Relaxed structures from a DFT study of interstitial O near the interface of amorphous La2O3 on amorphous SiO2

They can include metastable forms and reference structures, such as a clean host or a free molecule. Learned potentials proposed many of the starting structures, and made any amorphous part.

A periodic cell (La36O125Si35, charge +2), relaxed in HSE06:
196
Lattice="11 0 0 0 11 0 0 0 26.0342" pbc="T T T"
O 4.559 5.764 0.035
La 4.932 10.433 0.025
Si 1.365 3.848 0.101
O 0.965 8.15 0.331
O 5.698 8.099 0.284
La 1.346 0.821 0.46
O 7.416 10.795 0.573
La 8.729 2.958 0.748
O 9.971 0.414 0.827
O 0.117 3.265 0.95
O 2.734 3.313 0.863
La 10.372 6.398 0.857
O 3.067 10.46 1.105
La 2.822 7.035 1.387
O 6.062 3.265 1.565
O 8.811 4.979 2.177
O 5.426 10.588 2.449
La 7.27 9.008 2.46
O 0.924 6.127 2.584
O 9.566 8.421 2.677
O 8.597 2.024 2.839
La 6.499 5.299 2.76
O 4.144 5.748 2.948
O 1.29 0.788 2.969
La 10.061 0.003 3.271
La 2.8 3.853 3.299
La 6.362 1.568 3.403
O 2.762 8.315 3.416
La 3.213 10.609 3.421
O 6.461 7.471 3.988
O 4.012 2.161 4.122
La 9.718 3.917 4.133
La 0.222 7.578 4.214
O 7.923 10.302 4.379
O 6.932 3.972 4.524
O 1.053 3.691 4.809
La 4.092 7.148 4.932
O 10.169 1.686 4.983
O 0.279 9.79 5.119
O 3.63 4.952 5.63
O 10.05 5.78 5.621
La 1.302 1.517 5.668
O 6.224 1.304 5.826
La 7.522 8.492 6.015
O 1.856 7.389 6.138
La 5.356 3.507 6.177
O 3.025 10.729 6.154
La 8.506 1.016 6.364
La 1.466 5.114 6.721
O 5.424 8.132 6.778
La 1.381 9.407 7.069
La 5.088 10.791 7.386
O 1.603 2.759 7.628
O 8.724 3.067 7.587
O 7.465 10.334 7.613
O 10.566 0.355 7.753
La 8.877 5.608 7.791
O 8.895 7.922 7.826
O 6.198 4.943 8.033
O 5.05 2.016 8.286
O 10.952 5.153 8.576
O 3.623 9.182 8.817
O 2.936 5.362 8.861
La 4.809 6.751 8.898
La 10.628 2.61 9.015
La 9.299 9.865 9.121
La 3.189 2.915 9.335
La 7.052 2.99 9.26
O 0.695 9.163 9.551
O 4.829 9.37 9.614
O 8.893 1.364 10.074
O 8.459 4.646 10.119
La 1.198 5.914 10.441
O 0.071 8.346 10.574
O 1.147 3.566 10.653
O 2.55 1.104 10.793
O 6.075 6.715 11.032
La 2.707 9.782 10.987
O 3.14 7.298 11.188
O 8.443 9.775 11.425
O 6.489 2.396 11.543
O 4.098 3.77 11.496
La 6.331 8.826 11.735
La 7.998 5.36 12.124
La 8.506 1.185 12.232
Si 5.337 3.16 12.372
O 4.778 10.488 12.422
La 1.955 2.539 12.504
O 10.543 6.279 12.658
La 4.169 6.087 12.78
La 10.115 8.755 12.813
O 10.996 1.445 13.038
O 5.945 4.457 13.111
O 1.834 5.046 13.089
O 1.425 9.688 13.083
O 8.808 3.383 13.228
O 4.565 2.057 13.337
O 8.06 7.649 13.361
Si 4.677 0.457 13.693
Si 0.498 5.625 13.802
O 5.599 7.729 13.853
O 9.463 10.693 14.024
O 3.237 0.213 14.407
Si 10.561 0.791 14.468
Si 1.976 10.186 14.514
O 6.013 0.306 14.621
Si 7.019 7.752 14.624
Si 9.409 3.504 14.716
O 10.71 4.496 14.668
O 0.918 6.835 14.861
O 0.808 0.067 15.244
O 9.887 2.05 15.283
O 2.487 8.876 15.324
O 3.469 6.315 15.389
O 7.262 9.144 15.417
O 8.232 4.113 15.663
O 7.332 6.572 15.68
Si 2.19 7.345 15.725
Si 6.629 10.533 15.926
O 5.597 4.739 16.173
Si 7.188 5.124 16.374
Si 4.184 5.39 16.593
O 7.751 0.42 16.677
O 5.399 10.26 16.928
O 3.069 4.28 16.958
O 2.047 7.326 17.332
O 0.935 2.869 17.748
O 4.432 6.408 17.82
Si 8.242 1.152 18.035
O 7.565 5.152 17.957
O 9.849 1.336 18.114
O 7.526 2.593 18.197
Si 2.351 3.504 18.188
Si 3.289 7.419 18.393
O 3.874 8.895 18.522
Si 5.146 9.87 18.472
O 3.383 2.346 18.62
Si 10.715 2.542 18.769
O 9.727 3.826 18.914
Si 8.108 3.941 18.895
O 6.488 9.145 19.065
O 4.796 0.207 19.307
O 7.82 0.327 19.343
O 1.956 4.502 19.407
Si 3.732 1.302 19.801
O 2.819 6.917 19.824
Si 7.585 9.894 20.006
O 0.321 2.165 20.231
O 9.035 9.2 20.233
O 2.392 0.545 20.289
O 7.597 4.071 20.422
Si 2.486 5.517 20.542
O 4.364 2.179 21.01
Si 1.065 1.011 21.101
O 3.829 4.834 21.115
O 0.34 8.215 21.205
O 0.015 10.802 21.194
Si 10.247 9.398 21.316
O 6.827 10.106 21.411
O 1.468 5.927 21.742
Si 4.373 3.535 21.88
Si 7.429 3.821 22.002
Si 1.34 7.48 22.246
O 2.875 8.065 22.255
O 5.855 3.85 22.396
O 1.604 1.544 22.538
O 7.995 2.372 22.499
O 8.12 5.005 22.838
O 9.541 9.368 22.759
Si 6.318 10.056 22.903
O 4.767 9.66 23.131
O 3.482 3.323 23.222
Si 3.88 8.336 23.467
O 6.402 0.512 23.605
Si 2.444 2.167 23.779
O 4.91 7.16 23.849
O 0.832 7.763 23.754
O 7.178 8.992 23.761
Si 7.557 1.64 23.886
Si 8.76 8.678 23.957
O 9.009 7.106 24.081
Si 8.308 5.655 24.3
O 8.813 0.872 24.589
O 1.351 2.934 24.729
O 3.364 1.307 24.795
O 3.051 8.649 24.841
O 0.978 10.316 24.787
Si 1.351 8.797 24.949
O 6.972 2.675 24.951
O 6.881 5.943 25.055
O 9.22 4.857 25.322
Si 5.532 6.819 25.332
O 9.2 9.307 25.378
La 4.862 3.491 25.692
Si 8.849 10.825 25.875
O 1.381 5.425 25.958

A periodic cell (La36O125Si35), relaxed in HSE06:
196
Lattice="11 0 0 0 11 0 0 0 26.0342" pbc="T T T"
Si 1.315 3.879 0.114
La 4.906 10.434 0.062
O 5.645 8.096 0.258
O 0.936 8.186 0.305
La 1.309 0.838 0.468
O 7.386 10.784 0.571
O 9.941 0.412 0.832
La 8.686 3.001 0.805
O 0.076 3.228 0.923
O 2.69 3.354 0.872
La 10.295 6.497 0.958
O 3.021 10.447 1.067
La 2.768 7.048 1.4
O 6.031 3.317 1.593
O 8.774 4.989 2.214
O 5.388 10.607 2.438
La 7.242 9.034 2.52
O 0.856 6.171 2.625
O 9.522 8.372 2.633
La 6.473 5.341 2.85
O 1.237 0.814 2.91
O 8.551 2.03 2.86
O 4.122 5.8 2.915
La 10.036 0.038 3.295
La 2.802 3.894 3.33
O 2.682 8.311 3.401
La 3.162 10.616 3.433
La 6.303 1.592 3.468
O 6.403 7.509 4.04
O 3.944 2.142 4.085
La 9.707 3.947 4.191
La 0.225 7.629 4.306
O 7.892 10.292 4.391
O 6.908 4.007 4.562
O 1.051 3.691 4.813
O 10.151 1.712 5.005
La 4.007 7.221 4.976
O 0.28 9.878 5.075
La 1.295 1.532 5.644
O 3.64 4.974 5.577
O 10.016 5.789 5.623
O 6.227 1.387 5.816
O 3.131 10.566 5.889
La 7.417 8.508 6.095
O 1.819 7.435 6.174
La 5.362 3.555 6.275
La 8.459 1.017 6.396
La 1.523 5.111 6.786
O 5.273 8.2 6.834
La 1.425 9.575 7.131
La 4.954 10.694 7.501
O 1.574 2.717 7.599
O 8.703 3.063 7.582
O 7.459 10.322 7.619
O 10.564 0.304 7.743
La 8.867 5.587 7.81
O 8.821 7.892 7.817
O 6.337 4.986 8.001
O 5.101 2.086 8.301
O 10.961 5.064 8.574
O 2.937 10.84 8.679
O 2.917 5.437 8.752
La 10.596 2.631 9.013
La 4.849 6.719 9.016
La 9.327 9.809 9.098
La 7.044 2.99 9.305
La 3.09 2.349 9.383
O 0.733 9.02 9.58
O 5.057 9.071 9.764
O 8.87 1.353 10.048
O 8.518 4.599 10.152
La 1.299 5.807 10.403
O 10.981 8.134 10.453
O 1.181 3.419 10.658
La 2.938 9.799 10.767
O 6.132 6.561 11.108
O 3.211 7.168 11.073
O 2.679 1.051 11.224
O 8.549 9.762 11.386
O 4.124 3.698 11.451
O 6.504 2.334 11.568
La 6.38 8.816 11.61
La 8.521 1.124 12.206
La 8.024 5.332 12.15
Si 5.339 3.116 12.365
O 4.933 10.5 12.392
La 1.959 2.564 12.638
La 4.254 6.066 12.732
O 10.547 6.224 12.685
La 10.195 8.702 12.729
O 10.963 1.409 13.007
O 1.489 9.588 12.996
O 5.954 4.402 13.124
O 1.879 5.062 13.082
O 8.807 3.325 13.256
O 4.593 2.048 13.39
O 8.147 7.63 13.38
Si 4.733 0.437 13.664
Si 0.526 5.584 13.8
O 5.648 7.693 13.848
O 9.483 10.62 14.024
O 3.308 0.115 14.375
Si 10.578 0.725 14.431
Si 2.026 10.114 14.411
O 6.052 0.304 14.634
O 10.787 4.392 14.64
Si 7.071 7.739 14.597
Si 9.454 3.437 14.716
O 0.927 6.759 14.902
O 0.87 0.019 15.152
O 9.93 1.982 15.292
O 2.505 8.818 15.282
O 3.507 6.276 15.389
O 7.276 9.112 15.448
O 8.315 4.088 15.698
O 7.384 6.547 15.663
Si 2.22 7.3 15.705
Si 6.663 10.518 15.916
O 5.653 4.714 16.188
Si 7.248 5.109 16.363
Si 4.236 5.368 16.583
O 7.791 0.405 16.674
O 5.44 10.281 16.945
O 3.124 4.253 16.965
O 2.084 7.302 17.319
O 0.963 2.861 17.742
O 4.472 6.388 17.817
Si 8.266 1.15 18.021
O 7.606 5.156 17.958
O 9.874 1.326 18.129
O 7.561 2.596 18.19
Si 2.376 3.499 18.186
Si 3.325 7.404 18.371
O 3.901 8.884 18.5
Si 5.164 9.869 18.471
O 3.387 2.333 18.646
Si 10.742 2.538 18.765
O 9.761 3.824 18.911
Si 8.142 3.942 18.892
O 6.495 9.144 19.091
O 4.795 0.191 19.326
O 7.819 0.341 19.332
O 1.963 4.512 19.388
Si 3.737 1.289 19.824
O 2.852 6.918 19.808
Si 7.588 9.918 20.013
O 0.348 2.17 20.228
O 9.039 9.224 20.228
O 2.4 0.533 20.319
O 7.64 4.068 20.424
Si 2.496 5.525 20.525
O 4.373 2.171 21.026
Si 1.074 1.02 21.121
O 3.829 4.825 21.096
O 0.324 8.226 21.187
O 0.014 10.819 21.213
Si 10.24 9.415 21.324
O 6.846 10.158 21.417
O 1.468 5.943 21.713
Si 4.379 3.539 21.88
Si 7.444 3.825 22.005
Si 1.33 7.495 22.228
O 2.855 8.095 22.214
O 5.865 3.869 22.364
O 1.603 1.577 22.547
O 7.991 2.376 22.512
O 9.519 9.378 22.754
O 8.132 5 22.852
Si 6.293 10.105 22.896
O 4.74 9.699 23.061
O 3.485 3.347 23.216
Si 3.858 8.381 23.429
O 6.357 0.559 23.597
O 0.819 7.777 23.73
Si 2.434 2.212 23.795
O 4.893 7.208 23.798
O 7.147 9.047 23.762
Si 7.532 1.66 23.906
O 8.945 7.129 24.045
Si 8.725 8.702 23.955
Si 8.27 5.675 24.316
O 8.776 0.862 24.587
O 1.34 3.001 24.712
O 0.943 10.341 24.743
O 3.345 1.349 24.808
O 3.026 8.69 24.794
Si 1.326 8.828 24.926
O 6.954 2.701 24.963
O 6.814 5.946 25.016
Si 5.47 6.831 25.295
O 9.169 4.919 25.371
O 9.18 9.313 25.375
La 4.83 3.513 25.753
Si 8.819 10.828 25.886
O 1.297 5.457 26.006
O 4.459 5.783 25.981

A periodic cell (La36O125Si35, charge -2), relaxed in HSE06:
196
Lattice="11 0 0 0 11 0 0 0 26.0342" pbc="T T T"
Si 1.357 3.863 0.096
La 4.841 10.462 0.119
O 5.64 8.113 0.234
O 0.972 8.164 0.345
La 1.273 0.866 0.524
O 7.359 10.788 0.548
O 9.924 0.378 0.858
La 8.693 3.014 0.861
O 0.085 3.225 0.852
O 2.691 3.279 0.882
La 10.32 6.44 1.015
O 2.966 10.511 1.122
O 6.136 3.239 1.547
La 2.814 6.989 1.473
O 8.787 4.901 2.303
La 7.153 8.913 2.41
O 5.355 10.588 2.416
O 9.375 8.126 2.517
O 0.897 6.234 2.689
La 6.45 5.259 2.844
O 8.598 1.992 2.873
O 4.061 5.577 2.933
O 1.244 0.903 2.955
O 3.125 8.325 3.322
La 10.016 0 3.35
La 2.662 3.709 3.435
La 6.409 1.433 3.512
La 3.111 10.616 3.523
O 6.38 7.408 3.996
O 4.118 2.152 4.15
O 7.822 10.171 4.232
La 10.863 7.426 4.375
La 9.434 3.748 4.493
O 6.882 3.987 4.573
O 0.286 9.68 4.813
O 0.894 3.522 4.93
La 3.976 7.034 4.974
O 9.964 1.492 5.153
O 3.493 4.769 5.599
O 9.988 5.646 5.709
O 6.464 1.382 5.81
La 1.11 1.397 5.949
O 1.74 7.235 5.959
La 7.358 8.576 5.982
O 2.885 10.69 6.001
La 5.27 3.349 6.171
La 8.527 0.928 6.828
La 1.345 5.051 6.756
O 5.191 8.136 6.807
La 1.214 9.283 7.029
O 9.235 8.033 7.226
O 8.744 3.19 7.493
O 10.68 0.045 7.618
O 7.297 10.122 7.706
La 4.784 10.425 7.733
O 1.409 2.781 7.787
La 8.772 5.818 8.03
O 6.223 4.969 8.116
O 4.925 1.983 8.241
O 2.757 9.683 8.62
O 10.899 5.321 8.652
O 2.868 5.403 8.828
La 4.772 6.763 9.037
La 6.96 2.973 9.178
La 9.271 9.368 9.193
La 10.494 2.938 9.258
La 3.126 2.951 9.372
O 8.771 1.407 9.838
O 5.125 9.109 9.766
O 8.626 4.345 10.09
O 8.433 7.353 10.097
La 1.184 6.127 10.465
O 0.299 8.678 10.505
O 1.156 3.713 10.757
O 2.615 1.21 10.878
La 2.769 9.751 10.85
O 5.911 6.518 11.136
O 3.128 7.277 11.143
O 8.526 9.978 11.424
O 6.486 2.414 11.476
O 4.131 3.804 11.505
La 6.474 8.801 11.526
La 8.052 5.583 11.843
La 8.533 1.238 12.073
Si 5.391 3.2 12.359
O 4.928 10.502 12.396
La 2.031 2.594 12.547
O 10.755 6.348 12.635
La 10.257 8.811 12.594
La 4.272 6.11 12.78
O 10.995 1.529 12.912
O 8.835 3.51 13.136
O 6.005 4.462 13.131
O 1.526 9.707 13.079
O 4.64 2.078 13.331
O 1.962 5.041 13.286
O 8.231 7.655 13.382
Si 4.773 0.47 13.64
Si 0.592 5.675 13.847
O 5.717 7.736 13.845
O 9.512 10.758 13.965
Si 10.583 0.877 14.347
O 3.353 0.216 14.404
Si 2.035 10.265 14.48
O 6.082 0.366 14.631
Si 9.412 3.59 14.616
Si 7.146 7.786 14.573
O 10.696 4.603 14.684
O 0.97 6.875 14.947
O 0.889 0.243 15.134
O 9.919 2.136 15.186
O 2.456 8.995 15.422
O 7.352 9.174 15.413
O 3.544 6.462 15.456
O 8.248 4.128 15.647
O 7.415 6.642 15.711
Si 2.224 7.445 15.766
Si 6.7 10.551 15.882
O 5.643 4.823 16.197
Si 7.251 5.182 16.34
Si 4.245 5.496 16.606
O 7.801 0.437 16.686
O 5.467 10.265 16.902
O 3.123 4.381 16.97
O 2.096 7.397 17.389
O 1.003 2.921 17.736
O 7.626 5.189 17.944
O 4.492 6.464 17.882
Si 8.303 1.191 18.008
O 9.913 1.378 18.084
O 7.59 2.63 18.184
Si 2.403 3.588 18.176
Si 3.343 7.478 18.428
Si 5.206 9.922 18.443
O 3.437 2.432 18.617
O 3.934 8.954 18.571
Si 10.775 2.582 18.739
O 9.793 3.866 18.891
Si 8.171 3.981 18.871
O 6.542 9.213 19.068
O 4.853 0.282 19.25
O 7.9 0.394 19.345
O 1.979 4.569 19.404
Si 3.789 1.362 19.772
O 2.871 6.971 19.86
Si 7.623 9.973 20.012
O 0.369 2.194 20.207
O 9.062 9.255 20.242
O 2.449 0.597 20.252
O 7.689 4.09 20.412
Si 2.514 5.567 20.555
O 4.427 2.217 20.988
Si 1.124 1.047 21.082
O 3.842 4.856 21.12
O 0.319 8.229 21.219
O 0.086 10.825 21.165
Si 10.269 9.449 21.331
O 6.849 10.208 21.398
O 1.484 5.967 21.746
Si 4.423 3.565 21.877
Si 7.491 3.834 21.994
O 2.844 8.143 22.235
O 5.91 3.915 22.33
Si 1.333 7.517 22.268
O 1.658 1.579 22.513
O 8.012 2.372 22.492
O 8.2 4.993 22.84
O 9.554 9.467 22.762
Si 6.31 10.12 22.887
O 4.76 9.705 23.04
O 3.55 3.322 23.211
Si 3.857 8.415 23.447
O 6.383 0.567 23.592
O 7.172 9.03 23.699
Si 2.48 2.197 23.785
O 4.85 7.206 23.806
O 0.835 7.788 23.77
Si 7.553 1.675 23.905
O 9.008 7.151 23.941
Si 8.753 8.722 23.928
Si 8.32 5.716 24.287
O 8.788 0.873 24.596
O 1.394 3.017 24.672
O 3.369 1.319 24.794
O 3.039 8.749 24.81
O 0.922 10.341 24.787
O 6.969 2.74 24.924
O 6.864 6.041 24.942
Si 1.336 8.838 24.982
Si 5.49 6.839 25.282
O 9.177 4.968 25.378
O 9.157 9.314 25.365
La 4.849 3.465 25.816
Si 8.804 10.829 25.894
O 1.373 5.438 26.022
O 4.555 5.752 26.008

A periodic cell (La36O125Si35, charge -2), relaxed in HSE06:
196
Lattice="11 0 0 0 11 0 0 0 26.0342" pbc="T T T"
O 1.298 5.382 0.021
Si 1.344 3.808 0.141
La 4.877 10.412 0.069
O 0.981 8.078 0.163
O 5.577 8.054 0.259
La 1.277 0.755 0.437
O 7.379 10.691 0.532
La 8.687 2.942 0.841
O 9.927 0.331 0.869
O 0.092 3.118 0.892
O 2.708 3.283 0.915
La 10.303 6.443 0.938
O 2.988 10.384 1.056
La 2.79 7.043 1.426
O 6.118 3.312 1.567
O 8.822 4.911 2.264
O 5.366 10.63 2.412
O 9.424 8.189 2.532
La 7.191 9 2.534
O 0.895 6.209 2.625
O 1.214 0.783 2.847
La 6.496 5.334 2.842
O 8.569 2.007 2.9
O 4.114 5.697 2.913
La 10.034 0.031 3.357
La 2.721 3.832 3.412
O 2.891 8.332 3.379
La 6.317 1.553 3.502
La 3.111 10.658 3.474
O 4.025 2.154 4.037
O 6.367 7.479 4.073
La 9.563 3.852 4.319
La 0.026 7.499 4.301
O 7.84 10.242 4.363
O 6.946 4.062 4.57
O 0.967 3.629 4.947
O 0.205 9.713 4.936
La 3.992 7.139 4.973
O 10.079 1.613 5.099
O 3.557 4.882 5.588
O 9.918 5.789 5.643
O 6.327 1.489 5.805
O 2.889 10.756 5.939
La 1.159 1.531 5.985
O 1.764 7.328 6.071
La 7.324 8.608 6.15
La 5.347 3.551 6.274
La 8.456 1.047 6.612
La 1.443 5.122 6.852
O 5.149 8.272 6.857
La 1.31 9.419 7.055
O 8.728 3.159 7.569
O 10.559 0.048 7.674
O 7.301 10.346 7.673
La 4.801 10.648 7.731
La 8.771 5.653 7.813
O 8.801 7.965 7.805
O 1.386 2.823 7.858
O 6.291 4.981 8.014
O 4.945 2.111 8.302
O 10.895 5.348 8.633
O 2.711 10.203 8.667
O 2.916 5.446 8.812
La 4.79 6.933 9.131
La 9.309 9.812 9.22
La 6.968 3.026 9.287
La 10.489 3.02 9.414
La 3.106 2.989 9.507
O 5.11 9.323 9.785
O 8.75 1.437 10.005
O 8.582 4.516 10.124
La 1.231 6.237 10.476
O 0.08 8.728 10.488
O 1.167 3.842 10.761
O 6.33 6.805 10.906
La 2.857 9.996 10.905
O 3.222 7.434 10.975
O 2.575 1.4 11.099
O 6.393 2.522 11.549
O 8.462 9.933 11.474
O 4.033 3.896 11.634
La 6.35 8.967 11.689
La 7.984 5.536 12.093
La 8.382 1.275 12.209
O 10.449 6.402 12.408
O 4.876 10.707 12.374
Si 5.313 3.321 12.469
O 10.747 1.886 12.697
La 1.972 2.904 12.72
La 10.292 8.904 12.7
O 1.766 5.475 12.929
O 1.545 9.974 13.001
O 6.009 4.627 13.085
La 4.108 6.312 13.064
O 8.626 3.555 13.287
O 4.637 2.169 13.48
O 8.333 7.647 13.543
Si 0.394 5.914 13.636
Si 4.781 0.55 13.723
O 5.834 7.831 13.829
O 9.703 10.909 13.946
Si 10.635 1.184 14.165
O 10.773 4.641 14.433
Si 1.973 10.552 14.435
O 3.109 7.756 14.536
O 3.513 0.048 14.592
O 6.178 0.349 14.577
Si 9.443 3.708 14.649
O 1.166 0.967 14.684
O 0.539 7.189 14.679
Si 7.193 7.804 14.679
O 3.759 4.82 14.812
O 9.959 2.268 15.183
Si 1.837 7.92 15.429
O 7.41 9.201 15.507
O 1.477 9.516 15.581
O 8.533 4.351 15.811
O 7.262 6.638 15.821
Si 6.748 10.6 15.907
Si 4.353 4.854 16.26
O 5.923 4.402 16.365
Si 7.332 5.177 16.492
O 7.854 0.546 16.615
O 1.994 7.391 16.977
O 5.549 10.392 16.972
O 4.378 6.293 17.054
O 3.398 3.915 17.181
O 0.988 2.764 17.709
Si 3.347 7.224 17.85
Si 8.292 1.179 18.021
O 7.756 5.236 18.085
O 9.897 1.288 18.155
Si 2.458 3.2 18.219
O 4.046 8.642 18.182
O 7.637 2.636 18.266
Si 5.214 9.706 18.389
O 3.254 1.86 18.627
Si 10.807 2.472 18.773
O 9.871 3.783 18.985
Si 8.258 3.971 18.951
O 6.571 9.016 19.012
O 7.787 0.281 19.256
O 2.997 6.605 19.308
O 4.747 10.856 19.441
O 2.08 4.16 19.482
Si 3.715 0.999 19.889
Si 7.637 9.836 19.919
O 9.114 9.186 20.123
O 0.437 2.032 20.208
Si 2.665 5.405 20.312
O 2.417 0.282 20.532
O 7.758 4.085 20.485
O 4.366 2.056 20.948
O 3.998 4.785 21.003
O 0.443 8.228 21.043
Si 1.077 0.915 21.19
Si 10.277 9.327 21.261
O 10.945 10.784 21.314
O 6.952 10.037 21.36
O 1.643 5.957 21.46
Si 4.416 3.441 21.788
Si 7.489 3.791 22.034
Si 1.471 7.469 22.046
O 3 8.062 22.056
O 5.904 3.688 22.32
O 1.568 1.535 22.599
O 8.12 2.386 22.563
O 9.545 9.114 22.668
Si 6.381 10.05 22.832
O 8.056 5.012 22.907
O 4.823 9.671 22.973
O 3.489 3.297 23.11
Si 3.939 8.356 23.326
O 6.46 0.516 23.494
O 0.949 7.705 23.558
O 7.194 8.993 23.742
Si 2.472 2.188 23.779
O 4.953 7.179 23.755
Si 7.581 1.631 23.907
Si 8.759 8.618 23.951
O 8.956 7.056 24.2
Si 8.232 5.615 24.391
O 8.815 0.848 24.622
O 1.41 2.989 24.714
O 3.077 8.687 24.664
O 0.955 10.261 24.664
O 3.4 1.332 24.787
Si 1.378 8.751 24.802
O 6.932 2.63 24.96
O 6.785 5.896 25.104
Si 5.428 6.795 25.286
O 9.244 9.303 25.317
O 9.137 4.818 25.403
La 4.835 3.478 25.797
O 4.383 5.753 25.918
Si 8.827 10.773 25.887

A periodic cell (La36O125Si35, charge +1, net moment 1 μB), relaxed in HSE06:
196
Lattice="11 0 0 0 11 0 0 0 26.0342" pbc="T T T"
O 4.537 5.762 0.008
Si 1.345 3.857 0.106
La 4.902 10.427 0.057
O 5.689 8.093 0.274
O 0.967 8.157 0.335
La 1.321 0.832 0.477
O 7.395 10.793 0.574
O 9.956 0.397 0.831
La 8.706 2.971 0.759
O 0.102 3.24 0.938
O 2.715 3.326 0.868
La 10.335 6.438 0.905
O 3.037 10.477 1.117
La 2.801 6.999 1.41
O 6.081 3.26 1.552
O 8.789 4.972 2.187
O 5.401 10.551 2.441
La 7.244 8.978 2.45
O 0.893 6.13 2.605
O 9.537 8.353 2.637
O 8.589 2.02 2.823
La 6.484 5.274 2.795
O 4.121 5.709 2.941
O 1.261 0.798 2.962
La 2.768 3.796 3.336
La 10.038 10.999 3.283
La 6.35 1.525 3.411
O 2.773 8.296 3.419
La 3.178 10.62 3.455
O 4.036 2.106 4.021
O 6.437 7.448 3.987
La 9.688 3.897 4.154
La 0.201 7.577 4.247
O 7.895 10.285 4.342
O 6.953 3.963 4.549
O 1.013 3.626 4.839
La 4.065 7.117 4.936
O 10.09 1.657 4.993
O 0.279 9.79 5.093
O 3.606 4.888 5.598
O 10.04 5.765 5.624
O 6.202 1.316 5.801
La 1.198 1.442 5.761
La 7.493 8.505 6.008
O 1.842 7.347 6.115
O 2.983 10.736 6.139
La 5.362 3.492 6.205
La 8.43 1.039 6.394
La 1.446 5.08 6.718
O 5.378 8.181 6.759
La 1.408 9.351 7.127
La 5.01 10.668 7.499
O 8.699 3.084 7.593
O 7.431 10.314 7.585
O 10.584 0.383 7.734
O 1.588 2.753 7.656
La 8.85 5.615 7.793
O 8.905 7.933 7.779
O 6.211 4.943 8.026
O 5.057 2.007 8.3
O 10.933 5.134 8.568
O 3.293 9.21 8.627
O 2.908 5.384 8.844
La 10.611 2.627 9.028
La 4.735 6.882 8.965
La 9.273 9.87 9.106
La 3.205 2.943 9.323
La 7.025 3.024 9.275
O 0.599 9.287 9.707
O 5.119 9.309 9.762
O 8.867 1.366 10.05
O 8.474 4.657 10.134
La 1.191 5.91 10.427
O 10.97 8.242 10.504
O 1.15 3.558 10.654
O 2.626 1.137 10.781
La 2.844 9.805 10.882
O 6.069 6.682 11.081
O 3.164 7.277 11.115
O 8.497 9.795 11.418
O 4.127 3.783 11.501
O 6.508 2.409 11.568
La 6.368 8.854 11.714
La 8.002 5.37 12.134
La 8.521 1.185 12.213
Si 5.353 3.171 12.391
O 4.817 10.504 12.443
La 1.984 2.534 12.488
La 4.212 6.104 12.746
O 10.569 6.27 12.652
La 10.161 8.755 12.771
O 0.013 1.45 13.022
O 1.48 9.678 13.026
O 5.957 4.459 13.146
O 1.863 5.042 13.088
O 8.823 3.382 13.234
O 4.576 2.071 13.355
O 8.12 7.644 13.383
Si 4.696 0.47 13.706
Si 0.525 5.617 13.793
O 5.636 7.717 13.865
O 9.471 10.7 14.005
O 3.254 0.217 14.412
Si 10.578 0.786 14.444
Si 2.002 10.173 14.463
O 6.025 0.331 14.647
Si 7.058 7.754 14.623
Si 9.436 3.5 14.714
O 10.737 4.491 14.667
O 0.942 6.825 14.859
O 0.823 0.038 15.203
O 9.921 2.045 15.28
O 2.514 8.868 15.291
O 3.497 6.313 15.388
O 7.285 9.152 15.418
O 8.267 4.114 15.674
O 7.364 6.583 15.698
Si 2.217 7.344 15.706
Si 6.651 10.537 15.927
O 5.628 4.742 16.188
Si 7.221 5.13 16.376
Si 4.212 5.395 16.59
O 7.777 0.421 16.677
O 5.429 10.259 16.94
O 3.098 4.283 16.962
O 2.07 7.339 17.317
O 0.956 2.871 17.745
O 4.45 6.413 17.821
Si 8.264 1.156 18.031
O 7.593 5.159 17.963
O 9.871 1.337 18.118
O 7.551 2.599 18.194
Si 2.369 3.51 18.186
Si 3.304 7.424 18.385
O 3.889 8.9 18.529
Si 5.161 9.873 18.479
O 3.394 2.349 18.627
Si 10.737 2.545 18.767
O 9.751 3.829 18.916
Si 8.132 3.945 18.896
O 6.496 9.147 19.087
O 4.807 0.211 19.311
O 7.834 0.334 19.337
O 1.963 4.508 19.401
Si 3.743 1.305 19.807
O 2.823 6.922 19.813
Si 7.593 9.91 20.015
O 0.342 2.169 20.23
O 9.041 9.211 20.24
O 2.405 0.546 20.296
O 7.619 4.067 20.423
Si 2.49 5.525 20.537
O 4.374 2.185 21.013
Si 1.079 1.015 21.107
O 3.829 4.838 21.111
O 0.333 8.218 21.21
O 0.026 10.809 21.196
Si 10.25 9.409 21.327
O 6.842 10.149 21.416
O 1.467 5.933 21.733
Si 4.378 3.543 21.881
Si 7.439 3.817 22.003
O 2.868 8.072 22.244
Si 1.336 7.483 22.25
O 5.863 3.866 22.38
O 1.611 1.553 22.542
O 7.989 2.362 22.496
O 8.139 4.993 22.841
O 9.541 9.387 22.765
Si 6.308 10.075 22.9
O 4.757 9.67 23.091
O 3.488 3.33 23.22
Si 3.873 8.353 23.456
O 6.381 0.525 23.611
O 7.166 9.003 23.746
Si 2.443 2.183 23.788
O 4.899 7.175 23.835
O 0.835 7.766 23.757
Si 7.544 1.644 23.891
O 8.994 7.114 24.047
Si 8.747 8.687 23.952
Si 8.304 5.663 24.3
O 8.794 0.865 24.591
O 1.349 2.96 24.72
O 3.358 1.321 24.803
O 3.049 8.675 24.828
O 0.962 10.321 24.784
O 6.966 2.694 24.939
O 6.865 5.951 25.027
Si 1.347 8.807 24.955
O 9.21 4.888 25.339
Si 5.516 6.819 25.319
O 9.176 9.302 25.38
La 4.849 3.485 25.723
Si 8.829 10.821 25.883
O 1.346 5.434 25.978
